Computed values

Crystal & Space group & Theory & Reflectance at a wavelength of 450 nm [%] & Reflectance at a wavelength of 550 nm [%] & Reflectance at a wavelength of 633 nm [%] & Reflectance at a wavelength of 650 nm [%] \\
\hline
tetragonal La₂AgGa₇ & P4̄m2, No. 115 & r²SCAN & 61 & 61 & 61 & 61 \\
orthorhombic Sc₅Pd₂ & Ibam, No. 72 & r²SCAN & 43 & 48 & 53 & 54 \\
tetragonal MgRh₄Zn₂Si & P4/mmm, No. 123 & r²SCAN & 50 & 53 & 50 & 50 \\
cubic ScNi₄Ir & F4̄3m, No. 216 & r²SCAN & 61 & 57 & 62 & 63 \\
Ca3Au9Sb2 & Immm & r²SCAN & 57 & 65 & 65 & 64 \\
tetragonal Ti₄CrAl₃ & P4/mmm, No. 123 & r²SCAN & 53 & 52 & 54 & 54 \\
Fe2ZnC & R3m & r²SCAN & 47 & 49 & 56 & 57 \\
orthorhombic Au₅Zn₆ & Immm, No. 71 & r²SCAN & 63 & 73 & 78 & 79 \\
Ca2Au7Al12 & P-3 & r²SCAN & 57 & 56 & 62 & 63 \\
rhombohedral Cs₄AgSb₂Cl₁₂ & R3̄m, No. 166 & r2SCAN+rVV10 & 13 & 10 & 7 & 6 \\
SrCaAg2Zn2 & P-3m1 & r²SCAN & 74 & 68 & 67 & 68 \\
orthorhombic SrAu₂Si & Cmcm, No. 63 & r²SCAN & 44 & 42 & 47 & 48 \\
tetragonal PdAg₂Zn₃ & P4/mmm, No. 123 & r²SCAN & 43 & 85 & 92 & 93 \\
Pt2CuZn4 & P21/c & r²SCAN & 53 & 59 & 62 & 64 \\
Mg2PdAg & P4/mmm & r²SCAN & 66 & 63 & 84 & 87 \\
orthorhombic Ba₄PtCu₃ & Pmm2, No. 25 & r²SCAN & 41 & 45 & 49 & 50 \\
rhombohedral BaCu₄Sb₂ & R3̄m, No. 166 & r²SCAN & 46 & 46 & 44 & 44 \\
rhombohedral Sc₈CO₃N₃ & R3̄m, No. 166 & r²SCAN & 16 & 27 & 27 & 28 \\
TiVCAs & P-6m2 & r²SCAN & 41 & 51 & 54 & 56 \\
Y6In2C & Fm-3m & r²SCAN & 45 & 42 & 52 & 52 \\
tetragonal Mg₃NbPt₄ & P4/mmm, No. 123 & r²SCAN & 55 & 62 & 63 & 65 \\
tetragonal ZrPd₄Zn₅ & P4/mmm, No. 123 & r²SCAN & 44 & 56 & 65 & 67 \\
tetragonal Fe₂Rh₅Pd & I4/mmm, No. 139 & r²SCAN & 73 & 75 & 74 & 73 \\
rhombohedral CaMg₂Zn₂Ga₂ & R3̄m, No. 166 & r²SCAN & 61 & 59 & 59 & 59 \\
monoclinic La₄RuSe₂S & P2/m, No. 10 & r2SCAN+rVV10 & 35 & 34 & 31 & 32 \\
tetragonal Ca₂Pd₆B & P4/mmm, No. 123 & r²SCAN & 53 & 54 & 55 & 56 \\
orthorhombic VFePd₄ & Pmmm, No. 47 & r²SCAN & 66 & 66 & 65 & 65 \\
tetragonal Y₂RuGa & P4/mmm, No. 123 & r²SCAN & 47 & 51 & 53 & 53 \\
Mg5Pt & P-62m & r²SCAN & 71 & 73 & 67 & 67 \\
tetragonal SrRhSi & P4/nmm, No. 129 & r2SCAN+rVV10 & 34 & 44 & 54 & 56 \\
tetragonal Ba₂Ag₃SnSb₄ & P4̄m2, No. 115 & r2SCAN+rVV10 & 49 & 48 & 46 & 45 \\
tetragonal La₂Ag₄Ga₃Sn & P4̄m2, No. 115 & r²SCAN & 47 & 55 & 59 & 60 \\